Simulation summary

crystal	observed	method	remark	result
Ni (001) on top of α-cristobalite-type SiO₂ (111)	Ni on SiO2: work of adhesion 1.02 J/m² (liquid metal, sessile drop)	r²SCAN+rVV10	this method failed a lab check: a work of adhesion's change between two substrates	reversible work per unit area to separate the interface into two free surfaces 0.47 J/m²; work of adhesion (capped at twice the metal surface energy) 0.47 J/m²; equilibrium wetting angle θeq 147 °
P6₃/mmc Mg (0001)/P4/nmm AgLaOS (001) interface	-	r²SCAN+rVV10	this method failed a lab check: work of separation	work per unit area to separate the interface into two free surfaces 1.62 J/m²
P6/mmm ThNi2(0001) on P2/c ScTaO4(010)	-	r²SCAN+rVV10	this method failed a lab check: work of separation	work per unit area to separate the interface into two free surfaces 1.15 J/m²
C2/m CuAl (112̄)/P2₁/c Ba₃P₁₄ (011) interface	-	r²SCAN+rVV10	this method failed a lab check: work of separation	work per unit area to separate the interface into two free surfaces 0.71 J/m²
Al3Sc(111) on SiO2(001) (α-cristobalite structure)	-	r²SCAN+rVV10	this method failed its lab check	reversible work per unit area to separate the interface into two free surfaces 0.67 J/m²; work of adhesion (capped at twice the metal surface energy) 0.67 J/m²; equilibrium wetting angle θeq 124 °
Pm3̄m TmMg (100)/Fd3̄m MgAl₂O₄ (100) interface	-	r²SCAN+rVV10	this method failed a lab check: work of separation	work per unit area to separate the interface into two free surfaces 1.97 J/m²
F4̄3m InSb (100)/P4̄m2 InGaSb₂ (001) [zincblende (100)] interface, fit 4	-	r²SCAN+rVV10	-	reversible work per unit area to separate the interface into two free surfaces 1.49 J/m²
I4̄2d SiO₂ (100)/F4̄3m InP (110) interface	-	r²SCAN+rVV10	-	work per unit area to separate the interface into two free surfaces 0.58 J/m²; interfacial dipole 0.21 eV